Calculated properties

At the harmonic transition-state theory on optB88-vdW//rev-vdW-DF2 level, the AlCl₃* → AlCl₂* + Cl* step on Al-terminated Al₃Ti(110) at a CH₃CH(CH₃)O precoverage of 3.6 nm⁻² (supercell area of 1.4 nm²) (remark: the same calculation in rev-vdW-DF2 missed its lab check on clean surfaces' barriers; the layer rearranges into a higher form than its reference, and a lower one may exist; an adsorbed state may be short-lived; no saddle was found on the path; may be too fast, as any rise to the separated fragments isn't counted) shows a 200 °C forward rate constant, log10(k/s⁻¹) of 10.9, a 300 °C forward rate constant, log10(k/s⁻¹) of 11.3 and a 400 °C forward rate constant, log10(k/s⁻¹) of 11.6.
At the r2SCAN level, an added nitrogen atom in amorphous Ru₇₀Ta₃₀ (in one cell, at the most stable site, with nearby atoms Ta 2.05, Ta 2.09, Ru 2.10, Ta 2.13, Ru 2.14 Å away) (remark: a learned potential made the glass) shows an AIM charge of N of -1.39 e, an estimated partial volume per N atom of 4.2 Å^3 and a max. host atom displacement (Ta moves most) of 0.32 Å.
According to HSE06 on r2SCAN geometries, an O atom (bonded to 3 Ga; 2.87 Å from the defect) at an O vacancy holding one H (charge -1; as H on metal; the missing O was bonded to 3 Ga; nearest metals Ga at 2.0 Å, Ga at 2.0 Å, Ga at 2.6 Å, In at 3.2 Å and Ga at 3.3 Å) in amorphous In-Ga-O with In:Ga = 1:2 (remark: such values missed their lab check; a learned potential made the glass; metals trap two of the electrons, and in HSE06 such forms are almost never as stable as charge +1) has a ¹⁷O QCC (C_Q) of 6.05 MHz.
At the r2SCAN level, strontium-site aluminum in Aurivillius-phase SrBi₂Ta₂O₉ (space group Cmc2₁, No. 36) shows a Q_Bader(Al), q = +1 of 2.57 e.
According to G0W0@ωB97X-D3(BJ)//ωB97X-D3(BJ), gaseous NbCl4(OiPr) (name: tetrachloro(isopropoxo)niobium) (remark: not checked against measurements) has an IE of occupied level 19, numbered from the top with degenerate levels merged of 24.7 eV, an IE of occupied level 20, numbered from the top with degenerate levels merged of 25.1 eV, an IE of occupied level 21, numbered from the top with degenerate levels merged of 25.2 eV and an IE of occupied level 22, numbered from the top with degenerate levels merged of 31.3 eV.
At the RPBE//rev-vdW-DF2 level, the reaction Rh(C2H4)2(acac)* → Rh(CH3C(O)CHC(CH2)O)(C2H4)2* + H* on Rh(111) precovered with 10.2 H per nm² (1.57 nm² cell, acac: acetylacetonate) shows a ΔΔE_TS (covered − clean, each vs. gas phase) of 0.44 eV.
At the PBEsol level, zinc blende AlN with Zn on 12.5% of the cation sites and W on 4.17% of the cation sites (stress-free, one quasi-random Al40Zn6W2N48 cell) (remark: not checked against measurements) shows an a of 4.421 Å.
According to optB86b-vdW on r2SCAN geometries, vacancy-mediated migration of iron in Pd₂Si (space group P6̄2m, No. 189) (substituting for Pd, as a complex with a vacant Pd site) (remark: not checked against measurements; a lower path may be missing; activation energies built on it missed their lab check) has an activation energy for migration within the (001) plane of 1.01 eV, an upper limit on the migration energy for diffusion in all three dimensions of 1.01 eV and a highest saddle-point energy for solute jumps, relative to the most stable solute–vacancy pair of 1.01 eV.